Computed values

Heusler HfCo<sub>2</sub>Ga | GGA-PBEsol | lowest Γ-point phonon frequency excluding acoustic modes (imaginary reported as negative) 190.9 cm^-1
Na<sub>2</sub>SnO<sub>3</sub> (space group C2/c, #15) | GGA-PBEsol | lowest Γ-point phonon frequency excluding acoustic modes (imaginary reported as negative) 108.2 cm^-1 | average ε<sub>∞</sub> 3.134 | n<sub>avg</sub> (long-wavelength limit, mean over directions) 1.770
ZnHfO3 (space group R3c) | r²SCAN | lowest Γ-point phonon frequency excluding acoustic modes (imaginary reported as negative) 80.46 cm^-1 | average ε<sub>∞</sub> 4.383 | n<sub>avg</sub> (long-wavelength limit, mean over directions) 2.094 | birefringence (n<sub>e</sub> − n<sub>o</sub>) -0.031
InGa6Sb7 (space group R3m) | GGA-PBEsol | lowest Γ-point phonon frequency excluding acoustic modes (imaginary reported as negative) 24.08 cm^-1 | direction-averaged lattice contribution to the thermal conductivity at 300 K 12.67 W m⁻¹ K⁻¹ | κ<sub>L</sub> perpendicular to c at 300 K 13.83 W m⁻¹ K⁻¹ | lattice contribution to the c-axis thermal conductivity at 300 K 10.34 W m⁻¹ K⁻¹ | lattice thermal conductivity (κ<sub>xx</sub> + κ<sub>yy</sub> + κ<sub>zz</sub>)/3 at 300 K with one isotope per element 12.86 W m⁻¹ K⁻¹